First-principles data

GaAlSb2 (space group Cm) (+1.2% uniaxial strain along [100]) was studied in HSE06@PBE, where its theoretical lowest direct band-gap energy E_dir equals 1.267 eV.
Within DFT-PBEsol, monoclinic CoIrSi2 (space group No. 4) (+2.4% biaxial strain in the (001) plane) is found to have a strain energy per atom of 13.02 meV per atom and an average of the two in-plane principal stresses (tension taken as positive) of 7.088 GPa.